Computed values

Ga₂InScS₆ [Imm2] | HSE06 | calculated smallest direct gap 1.100 eV | hole mass (harmonic mean over directions) 0.468 m_e
Ti₂ZrBa₃O₉ [Amm2] | LAK | calculated smallest direct gap 2.807 eV
C₂₂H₁₂S₄ [P1̄], at 2 GPa | RS-DDH | calculated smallest direct gap 2.733 eV
Ag₂GeTe₃ [Cmc2₁], -4.5% (100) biaxial strain, out-of-plane dimension fixed | SCAN0 | calculated smallest direct gap 1.624 eV
C₂₆H₂₀N₂O₄S₄ [C2/c] | rVV10 | calculated smallest direct gap 1.203 eV
SnC2N2O2 [P-1] | DD-r²SCANH | calculated smallest direct gap 5.799 eV
Al₄PAsSb₂ [Cm], uniaxial strain ∥ [001]: +3% | RS-DDH | calculated smallest direct gap 1.528 eV
Sn₂Ag₄Ba₂SeS₅Te₂ [P1] | WC | calculated smallest direct gap 0.352 eV
C4Cl3CoO4Ge [R3], at 1 GPa | HSE06+D3(BJ) | calculated smallest direct gap 4.662 eV
ZrSSe [P63mc] | HSE06 | calculated smallest direct gap 2.039 eV
Sr2OTe [P4/nmm] | evGW0@r²SCAN | calculated smallest direct gap 3.493 eV | median energy of the optical transitions 7.197 eV
Ag₂SrSeTe [P3m1], +3% (101̄0) biaxial strain, out-of-plane dimension fixed | HSE06 | calculated smallest direct gap 1.052 eV | energy relative to the unstrained cell 14.56 meV/atom | mean in-plane stress, positive in tension 2.662 GPa
Ag2HgSiSe2Te2 [Pm], -3.6% uniaxial strain along [001] | HSE06 | calculated smallest direct gap 0.572 eV
RbHSe [P21/m] | HSE06 | calculated smallest direct gap 3.604 eV | hole mass (harmonic mean over directions) 0.965 m_e | shear modulus (Hill average) 4.53 GPa | Young's modulus (Hill average) 11.92 GPa | Poisson's ratio (Hill average) 0.316 | longitudinal speed of sound in a polycrystal 2.354 km/s
C4F12O5Sb2 [C2/c] | LDA | calculated smallest direct gap 4.066 eV
C₈H₄N₂S₂ [P2₁/c], at 6 GPa | HSE06+D3 | calculated smallest direct gap 3.528 eV | hole mass (harmonic mean over directions) 1.597 m_e